compound, symmetry, case, theory, remark, result
RhPtNi2Ge2, P4mm, -, MS2, -, density of states within about 0.4 eV of the Fermi level 0.499 states/eV per atom
Zr3NbSe8, R-3m, -, TM, doubtful: it includes the strain energy of another functional's geometry, formation energy -1.23 eV/atom
LuPb2, I4/mmm, "(100) face, d_slab = 7.7 Å", HSE, -, density of states within about 0.2 eV of the Fermi level 0.791 states/eV per atom
Ba2HoNbO6, Fm-3m, -, PBEsol+SOC, -, net magnetic moment 0.39 μB/atom
RuTlF6, R-3m, "(11-20) face, d_slab = 3.8 Å", optPBE-vdW, -, net magnetic moment 0.38 μB/atom
RuCoNi2Si8, I4/mmm, "neutral ruthenium on the silicon site (site 1 of 2), 24-atom supercell", r²SCAN, -, mean outward shift of the defect site's first shell of neighbours 0.008 Å; largest shift of a host atom 0.093 Å
Mg6In2Ga, P-62m, "(10-10) face, d_slab = 6.9 Å", r²SCAN, -, work function 3.99 eV
linzhiite (FeSi2), -, "(001) face, d_slab = 20.4 Å", GGA-PBEsol, -, density of states within about 0.2 eV of the Fermi level 0.450 states/eV per atom
Ba2Sc2Sb2P, I4/mmm, "(100) face, d_slab = 9.8 Å", MACE-MPA-0 (machine-learned potential), -, surface energy 0.60 J/m2
CsAlTe2, C2/c, -, GGA-PBEsol, -, mean electron effective mass 0.75 m_e
V3Ir, Fm-3m, "(110) face, d_slab = 8.4 Å", GGA-PBEsol, -, work function 4.85 eV
V2Al3, P4132, "(001) face, d_slab = 8.3 Å", r²SCAN+D3(BJ)-ATM, -, surface energy 2.04 J/m2
BaRh2Zn2, I4/mmm, "neutral rhodium vacancy, 25-atom cell, chemical potentials of the pure elements", PET-MAD-S 1.6 (machine-learned potential), -, formation energy 0.64 eV
Mg25Mn2Se27, R3m, distant dopant pair, HSE, -, shortest distance between the two Mn atoms 7.289 Å
Mg2CdZn2O5, R-3m, "neutral Cd-on-Mg antisite, 40-atom cell, from the pure elements", GGA-PBEsol, -, formation energy 3.94 eV
MoIr5, C2/m, "(010) face, d_slab = 3.8 Å", HSE12+SOC, doubtful: it includes the strain energy of another functional's geometry, surface energy 3.38 J/m2